DFT results

r²SCAN run on nitrogen substituting for oxygen in amorphous indium gallium oxide with In:Ga = 1:5, charge +1, as N bonded to an O, with O bonded to Ga at 1.97 Å, Ga at 2.00 Å, and N bonded to Ga at 1.92 Å, Ga at 1.92 Å, Ga at 1.95 Å (remark: a learned potential made the glass) finished: O-N bond length = 1.555 Å, highest harmonic wavenumber of the defect's atoms, with the host held = 796 cm-1, Bader charge of that O = -0.87 e, Bader charge of that N = -0.97 e
r²SCAN run on amorphous In-Ga-Zn oxide (In:Ga:Zn = 2:3:1), Zn atom (bonded to 4 O; 2.89 Å from the defect) at an O vacancy (charge +2; the missing O was bonded to 1 In, 1 Ga and 1 Zn; nearest metals In at 2.8 Å, Zn at 2.9 Å, Ga at 3.1 Å, In at 3.3 Å and Ga at 3.5 Å) (remark: such values missed their lab check; a learned potential made the glass; includes a lasting rearrangement of the glass) finished: quadrupole coupling C_Q of ⁶⁷Zn = 32.2 MHz, field-gradient asymmetry η = 0.26
r2SCAN + one-dimensional multiphonon theory with HSE06 coupling run on monoclinic zirconium dioxide, zirconium-site silicon, total magnetization (μB): 1 for q = +1, 0 for q = 0, metastable minimum for q = 0 (remark: it has rearranged away from the named sites; the host also self-traps holes; from an extrapolated curve; near or past the s-wave limit, so it only shows fast capture; such values missed their lab check badly, and real capture can be far faster) finished: direct multiphonon capture cross-section at 300 K (hole capture at charge 0) = 3.4e-16 cm²
r²SCAN run on Ti-substituted Pca2₁ Hf0.5Zr0.5O2, 6.25% of cation sites, Hf15Zr15Ti2O64 SQS (one configuration), (001) film strained biaxially by +2%, collective polarization reversal, anions crossing the cation planes, Pbcm-mediated (remark: not checked against measurements) finished: switching barrier = 176.7 meV per formula unit, energy of the reversed state relative to the start, with the dopants left in place = 0.5 meV per formula unit, spontaneous polarization (half the charge switched along c) = 77.9 μC/cm²
PBE0-D3(BJ)//ωB97X-D3(BJ) run on gas-phase EI fragmentation pathway TiCl2(OH) + e⁻ → TiCl(OH) + Cl⁺ + 2e⁻ (remark: not checked against measurements) finished: thermochemical threshold energy at 0 K = 17.64 eV
a collision-limit estimate on ωB97M-V//PBE0-D3(BJ) run on the gas-phase reaction SnCl3(OCH2CF3) → SnCl3 + OCH2CF3 (remark: not checked against measurements) finished: log10 of an upper bound on the high-pressure rate constant in s⁻¹ (200 °C) = -13.8, log10 of an upper bound on the high-pressure rate constant in s⁻¹ (300 °C) = -7.9, log10 of an upper bound on the high-pressure rate constant in s⁻¹ (400 °C) = -3.7
B2GP-PLYP-D3(BJ)//ωB97X-D3(BJ) run on the gas-phase dissociative ionization e⁻ + TMDSO → CH3SiH(O)CH3⁺ (rearranged) + SiHMe2 + 2 e⁻, parent molecule: 1,1,3,3-tetramethyldisiloxane (remark: not checked against measurements) finished: thermochemical threshold energy at 0 K = 10.87 eV
ωB97M(2)//PBE0-D3(BJ) run on the gas-phase reaction Zr(NHtBu)(OMe)3 → Zr(NH2)(OMe)3 + Me2C=CH2 (remark: not checked against measurements) finished: reaction enthalpy at 298 K = 73.9 kJ/mol
RPBE + defect scattering theory run on Al8Mo3 (C2/m), off-center N on Mo's site, the 2a Mo site, cell with β = 101° (remark: not checked against measurements; only the initial slope, as a whole at.% may add far less; may not be converged with the cell's size; a host atom left its site as it relaxed) finished: residual resistivity in the dilute limit (averaged over directions) = 2540 μΩ cm per at.%
r²SCAN run on TiSi (titanium monosilicide) (Pnma, #62), oxygen interstitial, O absorbed from O2 gas into its preferred site, coordinated to 1 Si and 3 Ti (remark: not checked against measurements) finished: solution energy (without zero-point energy) = -1.31 eV, solution energy (with zero-point energy) = -1.27 eV
r2SCAN molecular dynamics run on clean (-111) surface of monoclinic HfO2, one impact of a neutral 50 eV Ar atom, normally incident, aimed 0.80 Å from O at depth 1.2 Å and 1.59 Å from Hf at depth 1.2 Å, substrate temperature 0 K, depths relative to the highest substrate atom, negative above it (remark: one trajectory, not a mean) finished: kinetic energy of the slab (at 0.8 fs) = 0.00 eV, kinetic energy of the slab (at 5 fs) = 0.00 eV, kinetic energy of the slab (at 9.2 fs) = 0.00 eV, kinetic energy of the slab (at 13.4 fs) = 0.01 eV, kinetic energy of the slab (at 17.7 fs) = 0.51 eV, kinetic energy of the slab (at 22.7 fs) = 6.55 eV
binary-encounter-Bethe (BEB) theory on Hartree-Fock orbitals with an ωB97M-V threshold run on gaseous MeNHNH2, name: methylhydrazine (remark: not checked against measurements) finished: total electron-impact ionization cross section at 10 eV = 0.0747 Å², total electron-impact ionization cross section at 12 eV = 0.401 Å², total electron-impact ionization cross section at 15 eV = 1.02 Å², total electron-impact ionization cross section at 20 eV = 2.48 Å², total electron-impact ionization cross section at 30 eV = 4.92 Å², total electron-impact ionization cross section at 50 eV = 7.14 Å²
ωB97M-V/SMD//B3LYP-D4 with 12 explicit outer waters plus a DLPNO-CCSD(T) correction found without them run on equilibrium [GaCl3(H2O)](aq) + Cl⁻(aq) ⇌ [GaCl4]⁻(aq) + H2O (remark: the same calculation in ωB97M-V/SMD missed its lab check; the method's mean absolute error on like measurements is 2.3 log units) finished: log10 of the binding constant at 25 °C = -2.0
HSE06 on r2SCAN geometries run on amorphous InGaZnO4 of low density (5.53 g/cm³), O atom (bonded to 1 Ga and 2 Zn; 2.51 Å from the defect) at interstitial H (charge -1; as H on metal; nearest metals Zn at 1.8 Å, In at 1.9 Å, Zn at 2.5 Å, Ga at 2.8 Å and In at 3.1 Å) (remark: such values missed their lab check; a learned potential made the glass; usually not the lowest form at this charge) finished: quadrupole coupling C_Q of ¹⁷O = 5.33 MHz
rev-vdW-DF2 run on cyclo-CCCHCHCH adsorbed on the Ni/Si-terminated NiSi(111) surface finished: net Bader charge on the adsorbate = -1.82 e, work function change on adsorption (one adsorbate per 1.16 nm²) = -0.43 eV, highest harmonic wavenumber of the adsorbate = 3126 cm-1
PBE0-D3(BJ)//ωB97X-D3(BJ) run on gaseous SiH3(CH2SiMe3), name: (trimethylsilylmethyl)silane (remark: not checked against measurements) finished: vertical ionization energy = 9.87 eV, adiabatic ionization energy = 9.02 eV
HSE run on 4H-SiC (P63mc), Al on Si's site next to interstitial O, 4H polytype, charge 0, spin 1/2, on the quasi-cubic site of Si, about Cs symmetry, nucleus: Al with 1 O at 1.86 Å and 4 C at 1.93 to 2.36 Å, part of the defect, 2.36 Å from the atom with the most spin (remark: the isotropic part lacks core polarization) finished: principal ²⁷Al hyperfine value (smallest in size) = -8.60 MHz, principal ²⁷Al hyperfine value (middle in size) = -10.9 MHz, principal ²⁷Al hyperfine value (largest in size) = -12.0 MHz
HSE run on beta-silicon nitride, silicon-site manganese, net magnetization 3 μB (q = 0), 4 μB (q = -1) (remark: such barriers missed their lab check, and real ones can be far lower) finished: Marcus capture barrier (hole capture at charge -1) = 0.14 eV
r²SCAN run on Si (silicon) (Fd-3m, #227), ordered alloy with Sn substituting for 1 of 32 Si atoms, I-43m Si31Sn cell, zero net charge, (111)[11-2] shear deformation with all other strains free to relax finished: volume change (at 42% shear strain) = -6.8 %
GGA-PBEsol run on Sc-substituted wurtzite GaN (16.7% of all cation sites) with neighboring c-plane cation layers filled one by one, free of stress, Ga40Sc8N48 per cell, easiest unconstrained route found for 180° polarization switching in 48 formula units (remark: not checked against measurements) finished: switching barrier = 90.5 meV per formula unit
LAK + Landauer transport run on H at the (11-21)[1-100] symmetric tilt grain boundary in hcp Ru, interstitial, 1.19 solute atoms per nm² (remark: the same calculation in r2SCAN missed its lab check on pure metals' clean boundaries; the solute hardly binds there; the solute's site lies off the boundary plane; may not be converged) finished: specific resistance added to the clean boundary's = 0.010 fΩ m², specific resistance = 0.408 fΩ m², mean electron reflection probability = 39.1 %, Landauer conductance per area = 0.9566 ×10¹⁵ S/m²
PBEsol + Boltzmann transport with a constant relaxation time run on La2Al3Ge4 (Cmce, #64), r2SCAN-optimized geometry with lattice parameters a < c < b (remark: the same calculation in r2SCAN missed its lab check on Hall coefficients for a constant mean free path; the mean Hall coefficient's sign depends on the scattering that is assumed; so anisotropic that a polycrystal's value can lie far from the mean) finished: ordinary weak-field Hall coefficient at 295 K (negative if electron-like) (field along a) = -0.154 ×10⁻¹⁰ m³/C, ordinary weak-field Hall coefficient at 295 K (negative if electron-like) (field along b) = 5.57 ×10⁻¹⁰ m³/C, ordinary weak-field Hall coefficient at 295 K (negative if electron-like) (field along c) = -0.988 ×10⁻¹⁰ m³/C, ordinary weak-field Hall coefficient at 295 K (negative if electron-like) (averaged over directions) = 1.48 ×10⁻¹⁰ m³/C
PBEsol on r2SCAN+rVV10 geometries run on a free-standing (010) film of 6 cation layers cut from monoclinic (P21/c) Hf0.5Zr0.5O2, Hf and Zr in alternate planes, with 2 × (O replaced by 2 F) on each face per 27 Å² cell (remark: not checked against measurements) finished: surface energy (mean of both faces, relative to the crystal and free HF and H2O at 0 K) = -1.01 J/m2, energy relative to the bulk monoclinic (P21/c) phase and free HF and H2O at 0 K = -280.3 meV per cation, energy change from the bare film (per O replaced by 2 F, taking up HF and giving off H2O, negative if favorable) = -1.998 eV, magnitude of the difference between its faces' vacuum levels = 0.02 eV
r2SCAN on r2SCAN+rVV10 geometries run on Mo(110) surface with a 1/2 ML (2×1) oxygen overlayer in threefold sites, surface Mo atom (bonded to 2 O and 10 Mo, and to O of the adsorbate; 1.1 Å below the adsorbate-free surface's top heavy atom) beside intact adsorbed CoCp(CO)2, adsorbed at an areal density of 0.89/nm² finished: Bader charge of Mo (ground state) = 0.78 e, Bader charge of Mo (with the core hole, counting its charge) = 0.32 e
GGA-PBEsol run on wurtzite-structure ZnO with 16.7% of its cation sites occupied by Mg, (0001) film, biaxial strain ε = +3%, one Zn40Mg8O48 quasirandom cell, no domain walls (remark: not checked against measurements) finished: piezoelectric constant e33 = 1.88 C/m², piezoelectric constant e31 = -0.43 C/m², piezoelectric constant e15 = -0.36 C/m², piezoelectric constant e31,f of a clamped film = -1.75 C/m²
r²SCAN run on amorphous In-Zn oxide (In:Zn = 2:1), metal with a share of the trapped electrons at an O vacancy holding one H (charge -1; with two electrons trapped on metals) (remark: such values missed their lab check, which had only other elements; a learned potential made the glass; most sites may ionize in a larger cell; some sites aren't minima in HSE06; most sites include a lasting rearrangement of the glass; most sites are probably less stable than at charge +1) finished: size of the quadrupole coupling C_Q of ¹¹⁵In (mean over 4 sites where that is In) = 257 MHz, size of the quadrupole coupling C_Q of ¹¹⁵In (lowest of 4 sites where that is In) = 173 MHz, size of the quadrupole coupling C_Q of ¹¹⁵In (highest of 4 sites where that is In) = 353 MHz, scatter (1σ) of the size of the quadrupole coupling C_Q of ¹¹⁵In (over 4 sites where that is In) = 93 MHz
GGA-PBEsol run on Cu (copper), silicon substitutional (remark: this method missed its lab check) finished: change in formation energy at a hydrostatic volume change of -1.5% = 14 meV, change in formation energy at a hydrostatic volume change of +1.5% = -13 meV, change in formation energy at -2% biaxial strain in the (111) plane = 6 meV, change in formation energy at +2% biaxial strain in the (111) plane = -37 meV, change in formation energy at -1% strain under uniaxial stress along [100] = -3 meV, change in formation energy at +1% strain under uniaxial stress along [100] = -6 meV
HSE run on sinoite (disilicon dinitride oxide), molybdenum interstitial, Δμ_i = 0 for all elements, relative to the elemental phases (remark: a lower state may be missing; a hybrid suits this metal reservoir poorly; not checked against measurements) finished: formation energy with Fermi level in mid gap = 5.59 eV, most stable charge with Fermi level in mid gap = 1 e, formation energy with Fermi level at valence band top (charge +3) = -1.16 eV, formation energy with Fermi level at valence band top (charge +2) = -0.37 eV, formation energy with Fermi level at valence band top (charge +1) = 2.29 eV, formation energy with Fermi level at valence band top (charge 0) = 6.40 eV
LDA on r2SCAN+rVV10 geometries run on tetragonal (P4mm) PbTiO3(001) sandwiched between short-circuited Pt(001) electrodes, 17 cation planes thick, ending in TiO2, fcc Pt strained to fit the film, abrupt single-domain model, with Hf in place of all the outermost cations at its top interface (remark: not checked against measurements; a band edge may be pinned at the Fermi level; such voltages were far off in lab checks, mostly with the wrong sign) finished: built-in voltage (top electron barrier minus bottom, at zero displacement field) = 0.30 V
r2SCAN with half a core hole run on indium zinc oxide (amorphous, 1 In per 1 Zn), O atom (of those within 4 Å) whose 1s level changes most at an O vacancy (charge 0) (remark: such values missed their lab check; a learned potential made the glass; some sites may ionize in a larger cell; some sites aren't minima in HSE06; some sites include a lasting rearrangement of the glass) finished: onset of the O K-edge absorption (where the cross-section reaches 0.25 Mb, with 1 eV broadening, calibrated to ZnO's measured peak, mean over 15 sites) = 531.14 eV, onset of the O K-edge absorption (where the cross-section reaches 0.25 Mb, with 1 eV broadening, calibrated to ZnO's measured peak, lowest of 15 sites) = 530.41 eV, onset of the O K-edge absorption (where the cross-section reaches 0.25 Mb, with 1 eV broadening, calibrated to ZnO's measured peak, highest of 15 sites) = 532.02 eV, scatter (1σ) of the onset of the O K-edge absorption (over 15 sites) = 0.42 eV, onset of the O K-edge absorption (where the cross-section reaches 0.25 Mb, with 1 eV broadening, calibrated to ZnO's measured peak, mean over the 5 sites where it's bonded to 2 In and 2 Zn) = 531.06 eV, onset of the O K-edge absorption (where the cross-section reaches 0.25 Mb, with 1 eV broadening, calibrated to ZnO's measured peak, mean over the 5 sites where it's bonded to 1 In and 3 Zn) = 531.51 eV
r²SCAN run on amorphous In-Ga-Zn oxide (In:Ga:Zn = 1:4:1), Ga atom (bonded to 4 O; 2.42 Å from the defect) (the lower in shift of 2 such) at interstitial H (charge -1; as a hydroxyl; nearest metals Ga at 2.4 Å, Ga at 2.4 Å, Ga at 2.4 Å, Ga at 2.5 Å and Ga at 2.8 Å) (remark: not checked against measurements; a learned potential made the glass; it may ionize in a larger cell; metals trap two of the electrons, and in HSE06 such forms are almost never as stable as charge +1; without the cell's charged background, about 0.2 eV higher per unit of positive charge; with the core hole its sign may differ) finished: initial-state Ga 1s binding-energy shift (relative to its element's mean in the defect-free film) = 0.25 eV, initial-state Ga 1s binding-energy shift (relative to the same atom without the defect) = 0.09 eV
ωB97M-V/SMD//B3LYP-D4 run on the second transition state in the aqueous cleavage of the Si-C bond of SiF3-CH3 (a cluster model of a low-k organosilicate) by OH⁻, 1 further explicit water, etchant at 1 mol/L, associative path; at this point: Si-O forms, Si-C breaks and H transfer finished: Si-C Wiberg bond order (bond to the leaving group) = 0.35, intrinsic atomic orbital charge on the central Si = 1.94 e, intrinsic atomic orbital charge on the leaving C = -0.92 e, Si-O Wiberg bond order (forming bond) = 0.39